Computed values

With r2SCAN ΔSCF on r2SCAN+rVV10 geometries, we obtain for a C atom (in C2CoO2; bonded to O and Co; one of 2 alike) of the adsorbed product of the step O-H* + CoCp(CO)2 → O-Co(CO)2* + CpH on hydroxylated α-Al2O3(0001) slab carrying 15.3 bridging OH groups per square nanometer of surface (adsorbed at an areal density of 0.73/nm²) (remark: its lab check passed, but had no case like this; the product may have lower forms; less sure, as electrons probably drifted into a level that the hole pulls down) a core-level C 1s binding energy (from the vacuum level of the adsorbate-free surface, calibrated to one measured line) of 291.38 eV.
Calculations on a C atom (bonded to O and 2 C, and to Ru of the surface; C-O 1.30 Å, C-C 1.46 to 1.49 Å, C-surface Ru 2.48 Å) of intact adsorbed Ru(acac)3 on bare Ru(0001) surface (adsorbed at an areal density of 0.63/nm²) with PBEsol ΔSCF on r2SCAN+rVV10 geometries (remark: its lab check passed, but had no case like this; partly dissociated, with a bond stretched by over 18%) yield a core-level C 1s binding energy (from the Fermi level, calibrated to one measured line) of 286.06 eV.
With HSE06 ΔSCF on r2SCAN+rVV10 geometries, we obtain for a C atom (bonded to 2 C and F, and to Zr of the surface) of intact adsorbed hexafluorobutadiene on clean monoclinic ZrO2(-111) slab (adsorbed at an areal density of 0.75/nm²) (remark: its lab check passed, but had no case like this; at best metastable, as a reacted form is lower) a core-level C 1s binding energy (from the vacuum level of the adsorbate-free surface, calibrated to one measured line) of 291.24 eV.
Calculations on a C atom (bonded to 3 H and C) of intact adsorbed RuCpEt(CO)2 on hydroxylated (-111) face of monoclinic-phase HfO2 bearing 2.3 terminal and 2.3 bridging OH groups per square nanometer (adsorbed at an areal density of 0.76/nm²) with r2SCAN ΔSCF on r2SCAN+rVV10 geometries (remark: its lab check passed, but had no case like this) yield a core-level C 1s binding energy (from the vacuum level of the adsorbate-free surface, calibrated to one measured line) of 289.71 eV.
Calculations on a C atom (in C6H18N3Ti; bonded to 3 H and N; one of 6 alike) of the adsorbed product of the step O-H* + Ti(NMe2)4 → O-Ti(NMe2)3* + HNMe2 on OH/H-terminated Si0.5Ge0.5(100) (OH on Si and H on Ge of each dimer, alternating sides along the row) (adsorbed at an areal density of 0.82/nm²) with r2SCAN ΔSCF on r2SCAN+rVV10 geometries (remark: its lab check passed, but had no case like this; one random arrangement of the alloy; the product may have lower forms) yield a core-level C 1s binding energy (from the vacuum level of the adsorbate-free surface, calibrated to one measured line) of 290.11 eV.
Calculations on a C atom (bonded to 3 H and N; one of 4 alike) of intact adsorbed SiH2(NMe2)2 on bare Mo(110) surface (adsorbed at an areal density of 0.89/nm²) with PBEsol ΔSCF on r2SCAN+rVV10 geometries (remark: its lab check passed, but had no case like this) yield a core-level C 1s binding energy (from the Fermi level, calibrated to one measured line) of 285.73 eV.
Calculations on a C atom (in C5H7O2; bonded to 3 H and C; one of 2 alike) of reacted acetylacetone (enol) (split into C5H7O2 (on C and Si) and H (on C)) on clean (11-20) surface of the 4H polytype of SiC (adsorbed at an areal density of 0.93/nm²) with PBEsol ΔSCF on r2SCAN+rVV10 geometries (remark: other products may be lower) yield a core-level C 1s binding energy (from the vacuum level of the adsorbate-free surface, calibrated to one measured line) of 289.95 eV and a core-level C 1s binding-energy shift (relative to the substrate's own line) of 1.85 eV.
Calculations on a C atom (bonded to 3 H and Si; one of 3 alike) of intact adsorbed SiMe3(OH) on bare Cu(111) surface (adsorbed at an areal density of 1.14/nm²) with PBEsol ΔSCF on r2SCAN+rVV10 geometries (remark: its lab check passed, but had no case like this; the hole is probably overscreened in this small cell) yield a core-level C 1s binding energy (from the Fermi level, calibrated to one measured line) of 284.20 eV.
With PBEsol ΔSCF on r2SCAN+rVV10 geometries, we obtain for a C atom (in C3H9Si; bonded to 3 H and Si; one of 3 alike) of reacted SiMe3(NHSiMe3) (split into C3H9Si (on Si) and C3H10NSi (on Si)) on bare NiSi (010) substrate (Pnma axes, b < a, c) (adsorbed at an areal density of 0.44/nm²) (remark: its lab check passed, but had no case like this; the thin slab distorts; the surface is metastable, as it has a lower form; other products may be lower) a core-level C 1s binding energy (from the Fermi level, calibrated to one measured line) of 283.96 eV.
Calculations on a C atom (bonded to 3 H and Al) of intact adsorbed AlMeCl2 on α-cristobalite SiO2 (101) with a trimethylsiloxy grafting density of 2.4 nm⁻² and a surface OH density of 2.4 nm⁻² (adsorbed at an areal density of 0.61/nm²) with r2SCAN ΔSCF on r2SCAN+rVV10 geometries (remark: its lab check passed, but had no case like this; one of several forms of this termination) yield a core-level C 1s binding energy (from the vacuum level of the adsorbate-free surface, calibrated to one measured line) of 288.32 eV.
Calculations on a C atom (in CH3Ga; bonded to 3 H and Ga) of the adsorbed product of the step O-H* + O-GaMe2* → (O)2GaMe* + CH4 (earlier: GaMe3 binds at O-H and loses Me as CH4) on ZnO(0001) (wurtzite, hydroxylated, 5.6 bridging OH/nm²) (adsorbed at an areal density of 0.92/nm²) with PBEsol ΔSCF on r2SCAN+rVV10 geometries (remark: its lab check passed, but had no case like this; the slab has an unscreened polarization field; the slab's own field lowers the top's lines by roughly 0.2 eV against the substrate's; the product may have lower forms) yield a core-level C 1s binding energy (from the vacuum level of the adsorbate-free surface, calibrated to one measured line) of 287.44 eV.
With HSE06 ΔSCF on r2SCAN+rVV10 geometries, we obtain for a C atom (in C9H21O3Ti; bonded to 3 H and C; one of 6 alike) of the adsorbed product of the step O-H* + Ti(OiPr)4 → O-Ti(OiPr)3* + iPrOH on Ta2O5 (amorphous, 4.7 surface OH per nm²) (adsorbed at an areal density of 0.79/nm²) (remark: its lab check passed, but had no case like this; one small patch, and a learned potential made the glass; the surface is metastable, as it has a lower form; the product may have lower forms) a core-level C 1s binding energy (from the vacuum level of the adsorbate-free surface, calibrated to one measured line) of 289.46 eV.